Simulation summary

We ran HISS on VPd2Au (space group Cmcm) (remark: not the ground state; doubtful) and found that its volume is 16.1 Å³ per atom. When tetragonal AgInSb (space group I4mm) is calculated with PBEsol, the volume is 22.7 Å³ per atom. We ran PBEsol on tetragonal CaCoRuGe₂ (space group I4̄m2) and found that its volume is 16.8 Å³ per atom. We ran PET-OMat-S (machine-learned potential) on tetragonal SrPdPb₃ (space group I4mm) and found that its volume is 30.3 Å³ per atom.